DFT results

HfZr6Ti5Fe2Se4 (space group Cm) was studied in PET-OMat-S (machine-learned potential), where its shear modulus (Hill average) equals 58.33 GPa, its Young's modulus (Hill average) equals 150.3 GPa, its highest zone-centre vibration of the computed cell equals 297.6 cm⁻¹, its energy of mixing from Hf3Zr3FeSe2 and Zr3Ti3FeSe2 in the P31m structure equals 10.13 meV/atom, its Poisson's ratio (Hill average) equals 0.288 and its longitudinal speed of sound in a polycrystal equals 5.228 km/s.